DFT results

With r2SCAN+rVV10, we obtain for a (001)-oriented Re₃Se₄Cl surface in P1̄ an ionization potential of 6.67 eV.

With r2SCAN+rVV10, we obtain for the (001) surface of Pr2B4O8ICl in P-1 (remark: 4f levels left out) an ionization potential of 7.11 eV.

Calculations on a (010)-oriented Be₄SiN₄ surface in Cm with r²SCAN yield an ionization potential of 6.23 eV.

Calculations on a (101̄4)-oriented BaIn₂Sb₂ surface in R3̄m with r2SCAN+rVV10 yield an ionization potential of 3.43 eV.

Calculations on a (101̄0)-oriented LiCdBi surface in P6₃mc with r2SCAN+D4 yield an ionization potential of 3.82 eV.

Calculations on the (103) surface of CaMnBeP2 in P4/nmm with r²SCAN yield an ionization potential of 3.60 eV.

With r²SCAN, we obtain for a (101̄2)-oriented Ca₂MgS₃ surface in P3̄m1 an ionization potential of 5.19 eV.

Calculations on a (101)-oriented AgFe₂OF₅ surface in Pmma with r2SCAN+U yield an ionization potential of 6.92 eV.

Calculations on a (531̄)-oriented CrV₂O₇ surface in C2/c with r²SCAN yield an ionization potential of 7.49 eV.

With r²SCAN, we obtain for the (110) surface of KTcO(AsO4) in Pna21 an ionization potential of 4.70 eV.

With r²SCAN, we obtain for a (001)-oriented Na₂Se₂O₇ surface in P1̄ an ionization potential of 7.80 eV.

Calculations on a (011) slab of Y₂O₂(CN₂) in Immm with r²SCAN yield an ionization potential of 5.56 eV.